Calculated properties

PBE+D3(BJ) gives a 2D sheet of 12R-plumbous iodide (1L) an ionisation energy of 6.31 eV.
LDA predicts that Ba3Cd2Sb4(010) surface (space group C2/m) (t_film = 4.9 Å) has an electron affinity of 3.07 eV.
PET-MAD-S 1.6 (machine-learned potential) predicts that Al3GaAs3Sb (space group Pm) has a polycrystalline longitudinal sound velocity of 5.133 km/s, an isotropic aggregate VS of 2.946 km/s and a θD^el of 335.8 K.
PBE predicts that a Bi_Si center (next to 2 Si, 4 Ti and 3 Zr) in ZrTiSi2 (space group Pmn2_1) (1-in-16 replacement) has a density of states N(E) averaged over approximately EF ± 0.4 eV of 0.407 states/eV per atom.